formula & theory & remark & Ev(first layer) - Ev(second layer) [eV] \\
\hline
β-In₀.₅Ga₁.₅O₃/β-Al₀.₂₅In₀.₂₅Ga₁.₅O₃ heterostructure, pseudomorphic on β-In₀.₅Ga₁.₅O₃(001) & a dielectric-dependent hybrid + spin-orbit coupling & this method failed a lab check: barrier for holes & 0.00793 \\